Computed values

Li4NbO5 (space group P1, triclinic) was studied in r²SCAN, where its density equals 3.48 g/cm³, its energy above competing phases equals 65 meV/atom and its cohesive energy equals 5.04 eV/atom.
YMo4N5 (space group P4/mmm, tetragonal) was studied in r²SCAN, where its density equals 7.60 g/cm³, its energy above competing phases equals 50 meV/atom, its cohesive energy equals 5.86 eV/atom and its states at Fermi level equals 0.28 per eV per atom.
Within r²SCAN+rVV10, rhombohedral germanium monotelluride (without spin polarization) is found to have a density of 6.12 g/cm³ and a cohesive energy of 3.33 eV/atom. In experiments on GeTe (R3m), the density is 6.2 g/cm³ (approximate) and the cohesive energy is 589 kJ/mol (heats of formation).
Within r²SCAN+rVV10, YBiSnO6 (space group P321) is found to have a density of 7.07 g/cm³, an energy above competing phases of 50 meV/atom and a cohesive energy of 5.18 eV/atom.
Within r²SCAN, MnInAl2 (space group Cmcm) is found to have a density of 5.33 g/cm³, an energy above competing phases of 36 meV/atom, a cohesive energy of 3.36 eV/atom and a states at Fermi level of 0.38 per eV per atom.
Within r²SCAN+U, NaMoO2 (space group R-3m, rhombohedral) is found to have a density of 5.35 g/cm³ and an energy above competing phases of -82 meV/atom.
LaNdAcMnPO3Te (space group R-3m, rhombohedral) was studied in HSE, where its density equals 6.69 g/cm³ and its energy above competing phases equals 89 meV/atom.
Within r²SCAN+rVV10, ScInSb2 (space group P3m1, trigonal) is found to have a density of 5.53 g/cm³, an energy above competing phases of 221 meV/atom, a cohesive energy of 3.56 eV/atom and a states at Fermi level of 0.07 per eV per atom.
Within r²SCAN+rVV10, LaHfTaO6 (space group P2_1/c, monoclinic) is found to have a density of 8.26 g/cm³ and a cohesive energy of 7.70 eV/atom.
Within r²SCAN, TaRh6Sb (space group Cmmm, orthorhombic) is found to have a density of 12.03 g/cm³, an energy above competing phases of 150 meV/atom, a cohesive energy of 5.71 eV/atom and a states at Fermi level of 0.75 per eV per atom.
Within r²SCAN, Ga2ZrO3 (space group P2_1/m, monoclinic) is found to have a density of 5.33 g/cm³, an energy above competing phases of 175 meV/atom, a cohesive energy of 5.60 eV/atom and a states at Fermi level of 0.07 per eV per atom.
HgTeS3 (space group P31) was studied in r²SCAN, where its density equals 5.28 g/cm³ and its cohesive energy equals 2.36 eV/atom.
Within r²SCAN+U, BaMnTaO5 (space group P-1) is found to have a density of 7.03 g/cm³ and an energy above competing phases of 43 meV/atom.
Within r²SCAN+rVV10, SbSiTe4 (space group P3, trigonal) is found to have a density of 5.64 g/cm³, an energy above competing phases of 22 meV/atom, a cohesive energy of 3.03 eV/atom and a states at Fermi level of 0.08 per eV per atom.
Within r²SCAN, Mo3Fe2C (space group P4_132, cubic) is found to have a density of 8.89 g/cm³, an energy above competing phases of 126 meV/atom, a cohesive energy of 5.58 eV/atom and a states at Fermi level of 0.83 per eV per atom.
La2Si3 (space group Fmmm, orthorhombic) was studied in r²SCAN, where its density equals 4.74 g/cm³, its cohesive energy equals 5.13 eV/atom and its states at Fermi level equals 0.318 per eV per atom.